DD-PBE0 on HSE06 geometries gives C on the N site adjacent to O on the N site in wurtzite AlN (space group P63mc, hexagonal) (charge +1, spin 1/2, about C1 symmetry, nucleus: Al with 2 N at 1.86 to 1.87 Å, 1 C at 1.91 Å and 1 O at 1.96 Å, 1.91 Å from the atom with the most spin) (remark: the isotropic part lacks core polarization) an a_iso(²⁷Al) of -32.8 MHz and a ²⁷Al dipolar hyperfine coupling b (A∥ = a_iso + 2b) of 0.71 MHz.
r2SCAN+rVV10 + harmonic transition-state theory on rescaled rev-vdW-DF2 geometries and vibrations gives nitrogen diffusion toward the stepped Ru(10-15) surface from below (weakest-bound N_ads of 10 per cell (9.9 atoms nm⁻²), starting 2.15–4.3 Å below the surface and ending in the first 2.15 Å below it, both at minimum-energy sites, coadsorbates staying on the surface) (remark: not checked against measurements) a rate constant at 200 °C expressed as log₁₀(k/s⁻¹) of 1.5, a rate constant at 300 °C expressed as log₁₀(k/s⁻¹) of 3.5 and a rate constant at 400 °C expressed as log₁₀(k/s⁻¹) of 4.9.
HSE06 predicts that F on the C site adjacent to a Si-on-C antisite defect in 4H-SiC (4H polytype, charge 0, spin 1/2, on the quasi-cubic site of C and the quasi-cubic site of C, about C1 symmetry, nucleus: Si with 2 C at 1.88 to 1.91 Å and 2 Si at 2.21 to 2.45 Å, 3.21 Å from the atom with the most spin) (remark: the isotropic part lacks core polarization) has an A_iso(²⁹Si) of -64.4 MHz and an anisotropic ²⁹Si hyperfine constant b (A∥ = a + 2b) of -3.73 MHz.
PBEsol on HSE06 geometries gives Hf on Al's site next to N on O's site in α-Al2O3 (space group R-3c) (charge -1, spin 1/2, about C1 symmetry, nucleus: Hf with 1 N at 2.05 Å and 5 O at 2.06 to 2.21 Å, part of the defect and with the most spin) (remark: hardly checked against measurements for such a metal; the orbital term is left out, and may be large; the isotropic part lacks core polarization) a Hf-177 isotropic HFCC of 10.6 MHz and an axial part (A∥ − A_iso)/2 of the ¹⁷⁷Hf hyperfine tensor of -16.9 MHz.
PBEsol ΔSCF on r2SCAN+rVV10 geometries gives an F atom (bonded to H, and to Hf of the surface; donating an H bond to F) of intact adsorbed HF on fluorinated monoclinic HfO2(-111) with a surface F density of 18.3 × 10¹⁴ cm⁻² (adsorbate coverage of 0.76 per nm²) (remark: its lab check passed, but had no case like this; the surface is metastable, as it has a lower form; a bond of the surface opens) a F 1s binding energy (referenced to the vacuum level of the adsorbate-free surface, calibrated to one measured line) of 693.50 eV.
r2SCAN gives K on the Ga site in β-Ga2O3 (gallium site having 4 oxygen neighbours, mean distance 1.84 Å, excess of spin-up over spin-down worth 4 μB at charge +2 and 3 μB at charge +1, charge +1 relaxed to a metastable form) (remark: the same atoms are lower as another defect; the spin is unsure; one charge would lose its carrier to a band) a ΔQ in the one-dimensional configuration coordinate diagram (+2/+1) of 2.45 amu^½ Å and a ΔR_max between charge states +2 and +1 of 0.17 angstrom.
PBE0-D3(BJ)//ωB97X-D3(BJ) predicts that the gas-phase formation of SiClF3 and HCl from SiCl2F2 and HF by protonolysis has a ΔH_rxn at 298 K of -48.8 kJ mol⁻¹.
a mean-field microkinetic model on r2SCAN+rVV10//rev-vdW-DF2 (worse than guessing on published processes) gives thermal ALD of Pt on Pt(111) from Pt(CH3)3Cp, then CH3CH(CH3)OH (doses: 10 Pa for 2 s then 100 Pa for 10 s, with 5 s purges) (remark: this model missed its lab check; the precursor already loosens a ligand as it lands; the model has no sink for the precursor's carbon, so any that stays limits growth; no growth of Pt, with solid C favoured; that may be false, as this functional puts deposition too far uphill) a net Pt gain per ALD cycle at a substrate temperature of 200 °C of 0.00 atoms/nm², a net Pt gain per ALD cycle at a substrate temperature of 300 °C of 0.00 atoms/nm² and a net Pt gain per ALD cycle at a substrate temperature of 400 °C of 0.00 atoms/nm².
HSE06 ΔSCF on r2SCAN geometries gives Mg on In's site next to P on In's site in zinc-blende InP (space group F-43m) (charge -1, atom: Mg with 4 P at 2.49 to 2.59 Å, part of the defect) (remark: such values missed their lab check, which had only other elements; one k-point can split like atoms by about 0.3 eV; the frozen core may make Mg's shifts 10 to 20% too large) a Mg 2p BE shift referenced to the magnesium-on-indium defect with charge -1 of 0.28 eV.
LAK on r2SCAN geometries predicts that a Zn atom (bonded to 4 O; 2.91 Å from the defect) at an O vacancy holding one H (charge -1; as H on metal; the missing O was bonded to 2 In and 1 Ga; nearest metals In at 1.6 Å, Ga at 2.4 Å, In at 2.4 Å, Ga at 2.8 Å and Zn at 3.1 Å) in a-InGaZnO (In:Ga:Zn = 2:3:1) (remark: such values missed their lab check; a learned potential made the glass; metals trap two of the electrons, and in HSE06 such forms are almost never as stable as charge +1) has a ⁶⁷Zn NMR quadrupolar coupling parameter C_Q of 11.4 MHz.
HSE06 on r2SCAN+rVV10 geometries gives a free-standing (100) film of 6 cation layers cut from polar orthorhombic (Pca21) Hf0.5Zr0.5O2 (polar axis c, Hf and Zr in alternate planes, with 2 H2O taken up on each face per 26 Å² cell) (remark: not checked against measurements; sensitive to the arrangement of H) a vacuum level on the side the polarization points toward minus that on the opposite side of -0.37 eV.
rev-vdW-DF2 gives solid Ir(C5Me5)(cod) (hypothetical molecular crystal built by substitution into the Co analogue's structure, P21/c, 4 f.u. per primitive cell) a frequency of the lowest optical mode at the Γ point of 30 cm⁻¹.
detailed balance with unit sticking on optB88-vdW//rev-vdW-DF2 predicts that C2H2 adsorbed on Al/Cu-terminated θ-CuAl2(101) (remark: the same calculation in rev-vdW-DF2 missed its lab check on binding energies) has a log10(k_des/s⁻¹) at 200 °C of -3.9, a log10(k_des/s⁻¹) at 300 °C of -0.3 and a log10(k_des/s⁻¹) at 400 °C of 2.3.
HSE06 ΔSCF on r2SCAN geometries predicts that N on O's site next to Si on Hf's site in HfSiO4 (space group I41/amd) (charge +1, atom: Si with 5 O at 1.82 to 1.93 Å, 1 N at 1.86 Å and 1 Si at 2.63 Å, part of the defect) (remark: such values missed their lab check; the frozen core may make Si's shifts 10 to 20% too large) has an EB(Si 2p) − EB(Si 2p, perfect crystal) of 2.11 eV.
LAK on r2SCAN geometries gives an O atom (neighbours Ga at 1.88 Å (which has 4 O), In at 2.09 Å (6 O), In at 2.21 Å (4 O); 2.35 Å from the defect) at an O vacancy with one H 2.1 Å away (charge -1; as H on metal; the missing O was bonded to 1 In and 2 Ga; the metals nearest to the vacant site are Ga at 1.4 Å, In at 1.7 Å, Ga at 2.5 Å, Ga at 3.4 Å and Ga at 3.4 Å) in amorphous In-Ga-O with In:Ga = 1:1 (remark: such values missed their lab check; a learned potential made the glass; the structure isn't a minimum in HSE06; metals trap two of the electrons, and in HSE06 such forms are almost never as stable as charge +1) a ¹⁷O quadrupole coupling C_Q (eQV_zz/h) of 2.73 MHz and an asymmetry ηQ of the quadrupole coupling tensor of 0.12.
r2SCAN predicts that polar orthorhombic (Pca21) ZrO2 with Y on 3.12% of the cation sites and V on 3.12% of the cation sites (zero stress, one Zr30YVO64 SQS supercell, coherent switching path through the t-phase) (remark: the same calculation in r2SCAN+rVV10 missed its lab check; real films switch at far lower fields) has an intrinsic coercive field from max. dE/dP along the path, forward switching of 7.7 MV/cm and an Ec (intrinsic, max. path slope, backward) of 7.5 MV/cm.
r2SCAN+rVV10//rev-vdW-DF2 gives Ir(EtCp)(chd) adsorbed on Ir(211) precovered with 7.7 CO per nm² (1.82 nm² cell, chd: 1,3-cyclohexadiene) (remark: the same calculation in rev-vdW-DF2 missed its lab check on clean surfaces; an adsorbate's ring lies on the surface, and has nearly left its metal) an adsorption energy (negative values indicate binding) of -3.16 eV and an adsorption energy penalty vs. the clean surface (positive = weaker binding) of 2.53 eV.
r2SCAN predicts that He trapped at a vacancy of Ta in TaN (space group P-62m) (the lowest of the inequivalent Ta sites, He next to 6 N and 2 Ta) (remark: not checked against measurements) has a binding energy of interstitial helium to the vacancy excluding ZPE (positive for attraction) of 4.03 eV and an interstitial He–vacancy binding energy including zero-point energy (positive = attractive) of 4.02 eV.
transition-state theory on r2SCAN+rVV10 gives one N2 molecule on suspended, defect-free monolayer InSe (remark: not checked against measurements; bonds of the sheet break open; rough, by a factor of ten or more; no tunnelling) a log₁₀ of the per-pore translocation rate in s⁻¹ from gas at 25 °C and 1 bar of -53.9, a log10 of the permeation rate prefactor (s⁻¹ per pore, from the gas phase at 1 bar, 25 °C) of 4.8, a log₁₀ of the per-pore translocation rate in s⁻¹ from gas at 400 °C and 1 bar of -20.7 and a log10 of the permeation rate prefactor (s⁻¹ per pore, from the gas phase at 1 bar, 400 °C) of 5.3.
PBEsol on HSE06 geometries predicts that C on the O site in c-In2O3 (charge +3, spin 1/2, about C1 symmetry, nucleus: In with 5 O at 2.09 to 2.18 Å, 4.19 Å from the atom with the most spin) (remark: this charge is never the stable one; the isotropic part lacks core polarization) has an A_iso(¹¹⁵In) of 117 MHz and an axial component of the ¹¹⁵In hyperfine tensor, (A∥ − a_iso)/2 of 1.69 MHz.
r2SCAN-D4/SMD//B3LYP-D4 predicts that the aqueous reaction HBr + Cd(OH)(TeH)(H2O)2 → CdBr(OH)(H2O)2 + TeH2 (undissociated molecules at 1 mol/L in pure water, no explicit solvent) (remark: checked against only a few measurements) has a G(products) − G(reactants) at 25 °C of -31.4 kJ mol⁻¹.
r2SCAN+rVV10 on rev-vdW-DF2 geometries gives an ordered monolayer of the amine C18H39N (R-NH2 → RNH2*, R = octadecyl) on bare (111)-oriented aluminum surface (surface density 4.84 molecules per nm², 1 in each cell) (remark: not checked against measurements; a thicker slab binds a little more weakly) an energy change per molecule on reaction of the gas with the uncoated surface (negative if energy is released) of -2.03 eV.
HSE06 (partly with r2SCAN force constants) + T-matrix and Boltzmann transport gives Fe in an interstitial position in wurtzite GaN (orientation-averaged, defect charge +2, spin moment 4 μB, neglecting scattering by free electrons and holes) (remark: the same calculation in r2SCAN missed its lab check on dopants that give free carriers; the defect's scattering is probably a little low; leaves out scattering by the defect's spin or reorientation; the force constants are rough) a defect concentration at which κ_latt(300 K) is 10% below its defect-free value of 3.2e+18 cm⁻³ and a defect concentration at which κ_latt(300 K) is 50% below its defect-free value of 4.8e+19 cm⁻³.
PBEsol on rescaled r2SCAN geometries predicts that Ta2N (space group P-3m1, trigonal) (remark: not checked against measurements) has a bulk ballistic conductance per unit area along [1-210] at room temperature of 0.692 ×10¹⁵ S/m².
r2SCAN+rVV10 predicts that a C atom (in C3H9Si; bonded to 3 H and Si; one of 3 alike) of reacted SiMe3Cl (split into C3H9FSi (with F from the slab, with no bond to the surface) and Cl (on Zn)) on fluorinated wurtzite ZnO(0001), with 5.6 bridging F per nm² (adsorbate coverage of 0.92 per nm²) (remark: the slab has an unscreened polarization field; other products may be lower) has a d(C–H) of 1.09 angstrom, a d(C–Si) of 1.85 angstrom and a height h above the top non-H atom of the adsorbate-free slab of 3.2 angstrom.
HSE06 predicts that P on the Si site adjacent to Zr on the Si site in α-quartz SiO2 (charge 0, spin 1/2, about C1 symmetry, nucleus: Zr with 5 O at 1.92 to 2.76 Å, part of the defect, 3.15 Å from the atom with the most spin) (remark: this charge is never the stable one; the isotropic part lacks core polarization) has a ⁹¹Zr anisotropic hyperfine coupling constant b (A∥ = a + 2b) of 0.27 MHz.
r2SCAN gives a Ga atom (neighbours O at 1.83, 1.83 and 1.88 Å; H at 1.62 and 2.17 Å; nearest metal Ga at 3.05 Å; 1.62 Å from the defect) at an O vacancy holding two H (charge 0; as two H on metals; the missing O was bonded to 3 Ga; nearest metals Ga at 1.7 Å, Ga at 1.9 Å, Ga at 2.3 Å, Ga at 3.3 Å and Ga at 3.4 Å) in amorphous Ga-Zn-O with Ga:Zn = 5:1 (remark: not checked against measurements; a learned potential made the glass; with the core hole its sign may differ) an initial-state Ga 1s core-level binding energy shift relative to the Ga average in the defect-free film of 0.43 eV and a defect-induced initial-state shift in the Ga 1s binding energy of the same atom of 0.30 eV.
HSE06 gives a substitutional Au dopant adjacent to a substitutional Sb dopant in c-Si (charge +1, spin 1/2, about Cs symmetry, nucleus: Au with 3 Si at 2.41 to 2.42 Å and 1 Sb at 2.61 Å, part of the defect, 2.42 Å from the atom with the most spin) (remark: transition-metal guests' couplings missed their lab check; the ground state is unsure) a smallest-magnitude principal value of the ¹⁹⁷Au hyperfine tensor of 4.66 MHz, an intermediate-magnitude principal value of the ¹⁹⁷Au hyperfine tensor of -53.2 MHz, a largest-magnitude principal value of the ¹⁹⁷Au hyperfine tensor of -55.6 MHz and a ¹⁹⁷Au isotropic hyperfine constant, core-polarization contribution of -2.40 MHz.
HSE06-D3(BJ)//r2SCAN+rVV10 predicts that the etch step *Ti + *OH + HI(g) → *Ti-I + H2O(g) (HI turning OH into H2O) on hydroxylated anatase TiO2(001), with 4.7 terminal OH per nm² (1.28 nm² cell) (remark: not checked against measurements) has an adsorption energy of the reactant in the initial state, negative when bound of -0.46 eV, a reaction energy from the separated reactants to the separated products of 1.12 eV, a minimum ΔE_rxn over the sites sampled (separated reactants → separated products) of -0.11 eV and an energy of the adsorbed products relative to the separated reactants, before desorption of -0.71 eV.
r2SCAN ΔSCF predicts that an O atom (bonded to 2 Hf at 1.95 to 1.99 Å and 1 W at 2.15 Å; 2.0 Å from the defect's centre; 2.2 Å into the monoclinic HfO2(010) from the electrode's outer plane) at an O vacancy (3.9 Å into the monoclinic HfO2(010) from the electrode's outer plane) in a stack of W(110)/m-HfO2(010)/W(110) stack with 5.6 extra O atoms per nm² (remark: atoms' shifts narrowly missed their lab check; one small model of the interface; includes a wider rearrangement of the stack) has an O 1s core-level shift relative to the same atom in the defect-free structure of 0.20 eV.
rev-vdW-DF2 gives the reaction CH3CH2I* → C2H5* + I* on Rh(111) precovered with 1.3 hfac per nm² (1.57 nm² cell, hfac: hexafluoroacetylacetonate) (remark: this method missed its lab check on clean surfaces' barriers; further bonds break past the saddle) a forward activation barrier from the adsorbed reactant of 0.29 eV and a reverse activation barrier from the separately adsorbed products of 1.51 eV.
CCSD(T)//ωB97X-D3(BJ) gives the abstraction reaction Ti(CH3)Cl3 + H → Ti(CH2)Cl3 + H2 in the gas phase (remark: the same calculation in ωB97M-V missed its lab check on activation energies; its basis overbinds saddles with such heavy atoms, so the barrier is probably too low) an activation enthalpy at 298 K relative to the separated reactants on the doublet surface of 30.2 kJ mol⁻¹.